DFT results

Formula; Space group; Functional; Result
Tl3AsBr6; P21/c; r2SCAN+rVV10; mean atomic volume 33 A^3/atom
TlIn4Br5; Immm; r2SCAN+rVV10; "Br 4p PDOS per atom integrated over occupied states 5.3; DOS-weighted average of E − E_VBM over occupied Br 4p states -3.20 eV"
TlBa2O7H7; C2/c; DFT (r2SCAN); "Tl 6s PDOS per atom integrated over occupied states 0.8; DOS-weighted average of E − E_VBM over occupied Tl 6s states -5.20 eV; Tl 6p PDOS per atom integrated over occupied states 0.8; DOS-weighted average of E − E_VBM over occupied Tl 6p states -2.96 eV; Ba 5p PDOS per atom integrated over occupied states 5.9; DOS-weighted average of E − E_VBM over occupied Ba 5p states -10.13 eV"
RhLaN; P42/mmc; DFT (r2SCAN); "La 5d partial density of states at the Fermi level per eV per La atom 0.19; La 4f partial density of states at the Fermi level per eV per La atom 0.047; Rh 4d partial density of states at the Fermi level per eV per Rh atom 0.45; N 2p partial density of states at the Fermi level per eV per N atom 0.20"